Computed values

r2SCAN meta-GGA predicts that an O atom (neighbours Ga at 1.80 Å (which has 3 O), Ga at 1.82 Å (4 O); 3.53 Å from the defect) at an O vacancy holding one H (charge 0; as H on metal; the missing O was bonded to 3 Ga; nearest metals Ga at 1.8 Å, Ga at 1.9 Å, Ga at 2.5 Å, Ga at 3.0 Å and Zn at 3.0 Å) in Ga-Zn-O in the amorphous phase (Ga:Zn at. ratio 5:1) (remark: not checked against measurements; a learned potential made the glass; this form is never the stable one in HSE06) has a Fermi contact coupling A$_{iso}$ of ¹⁷O of -40.9 MHz, a smallest-magnitude principal component of the oxygen-17 hyperfine interaction of -11.7 MHz, an intermediate-magnitude ¹⁷O A-tensor principal component of -12.5 MHz and a ¹⁷O hyperfine coupling A$_{zz}$ (largest-magnitude principal value) of -98.4 MHz.
HSE06 on r2SCAN geometries predicts that an O atom (neighbours Ga at 1.85 Å (which has 4 O), Ga at 1.87 Å (3 O), Zn at 2.15 Å (5 O); 3.6 Å from the defect) at an O vacancy holding one H (charge 0; as H on metal; the missing O was bonded to 2 Ga and 1 Zn; nearest metals Ga at 1.8 Å, Ga at 1.9 Å, Zn at 3.3 Å, Ga at 3.3 Å and Ga at 3.3 Å) in Ga-Zn-O in the amorphous phase (Ga:Zn at. ratio 2:1) (remark: not checked against measurements; a learned potential made the glass; the structure isn't a minimum in HSE06; it may ionize in a larger cell; this form is never the stable one in HSE06) has a Fermi contact coupling A$_{iso}$ of ¹⁷O of -68.5 MHz, a smallest-magnitude principal component of the oxygen-17 hyperfine interaction of -54.5 MHz, an intermediate-magnitude ¹⁷O A-tensor principal component of -55.5 MHz and a ¹⁷O hyperfine coupling A$_{zz}$ (largest-magnitude principal value) of -95.6 MHz.
LAK on r2SCAN geometries predicts that an O atom (neighbours Ga at 1.88 Å (which has 3 O), Zn at 1.95 Å (4 O), Zn at 2.01 Å (4 O), Zn at 2.17 Å (4 O); 3.53 Å from the defect) at an O vacancy holding one H (charge 0; as H on metal; the missing O was bonded to 2 Ga and 1 Zn; nearest metals Zn at 1.6 Å, Ga at 1.9 Å, Ga at 2.1 Å, Zn at 3.1 Å and Zn at 3.5 Å) in Ga-Zn-O in the amorphous phase (Ga:Zn at. ratio 1:2) (remark: not checked against measurements; a learned potential made the glass; this form is never the stable one in HSE06) has a Fermi contact coupling A$_{iso}$ of ¹⁷O of -58.1 MHz, a smallest-magnitude principal component of the oxygen-17 hyperfine interaction of -43.8 MHz, an intermediate-magnitude ¹⁷O A-tensor principal component of -43.9 MHz and a ¹⁷O hyperfine coupling A$_{zz}$ (largest-magnitude principal value) of -86.6 MHz.
r2SCAN meta-GGA gives an O atom (neighbours In at 2.02 Å (which has 4 O), In at 2.17 Å (6 O), In at 2.18 Å (6 O); 3.15 Å from the defect) at an O vacancy with one H 2.3 Å away (charge 0; as H on metal; the missing O was bonded to 3 In and 1 Zn; the metals nearest to the vacant site are In at 1.9 Å, In at 2.0 Å, In at 2.7 Å, Zn at 2.7 Å and In at 3.4 Å) in amorphous mixed oxide of indium, gallium and zinc in the atomic proportions 5:1:3 (remark: not checked against measurements; a learned potential made the glass; the structure isn't a minimum in HSE06; this form is never the stable one in HSE06) a Fermi contact coupling A$_{iso}$ of ¹⁷O of -39.8 MHz, a smallest-magnitude principal component of the oxygen-17 hyperfine interaction of -27.2 MHz, an intermediate-magnitude ¹⁷O A-tensor principal component of -27.9 MHz and a ¹⁷O hyperfine coupling A$_{zz}$ (largest-magnitude principal value) of -64.2 MHz.
LAK on r2SCAN geometries gives an O atom (neighbours Ga at 1.85 Å (which has 4 O), In at 2.13 Å (6 O), In at 2.21 Å (4 O); 4.09 Å from the defect) at interstitial H (charge 0; as a hydroxyl; nearest metals Ga at 2.4 Å, Zn at 2.6 Å, In at 2.7 Å, Ga at 3.2 Å and Zn at 3.2 Å) in reduced-density amorphous InGaZnO$_{4}$ (ρ = 4.75 g cm⁻³) (remark: not checked against measurements; a learned potential made the glass; it may ionize in a larger cell) a Fermi contact coupling A$_{iso}$ of ¹⁷O of -52.9 MHz, a smallest-magnitude principal component of the oxygen-17 hyperfine interaction of -46.5 MHz, an intermediate-magnitude ¹⁷O A-tensor principal component of -46.8 MHz and a ¹⁷O hyperfine coupling A$_{zz}$ (largest-magnitude principal value) of -65.4 MHz.
LAK on r2SCAN geometries predicts that an O atom (neighbours Ga at 1.84 Å (which has 3 O), Ga at 1.85 Å (4 O), In at 2.21 Å (6 O); 2.74 Å from the defect) at an O vacancy (charge +1; the missing O was bonded to 1 In and 2 Ga; nearest metals Ga at 1.6 Å, In at 1.8 Å, Ga at 2.6 Å, Ga at 3.3 Å and In at 3.4 Å) in amorphous In-Ga oxide (In:Ga = 1:2) (remark: not checked against measurements; a learned potential made the glass; this form is never the stable one in HSE06) has a Fermi contact coupling A$_{iso}$ of ¹⁷O of -37.9 MHz, a smallest-magnitude principal component of the oxygen-17 hyperfine interaction of -26.3 MHz, an intermediate-magnitude ¹⁷O A-tensor principal component of -26.4 MHz and a ¹⁷O hyperfine coupling A$_{zz}$ (largest-magnitude principal value) of -61.0 MHz.